crystal; case; method; remark; optimal packing density in terms of energy per molecule, comparing 2.48 and 3.73 [molecules/nm²]
clean monoclinic ZrO₂(001); ordered monolayer of the amine C8H19N (R-NH2 → RNH2*, R = octyl); r2SCAN+rVV10 on rev-vdW-DF2 geometries; "this kind of calculation missed its lab check; at one density or more, includes a rearrangement of the surface"; 2.48